Calculated properties

Formula & Space group & System & Theory & Result \\
\hline
stannite Cu$_{2}$CdSiTe$_{4}$ & - & under uniaxial strain of -2% in the [100] direction & DFT (PBEsol) & calculated lowest direct band-gap energy E$_{dir}$ 0.364 eV \\
orthorhombic HfTaTi$_{2}$N$_{4}$ & Cmmm & - & DFT (r2SCAN) & calculated density 10.23 g/cm^3; mean nearest-neighbor separation 2.169 Å; lattice parameter a 6.182 Å; length of lattice vector b 8.698 Å; c 3.085 Å; average Ta-site bond length (6 nearest neighbors) 2.166 Å \\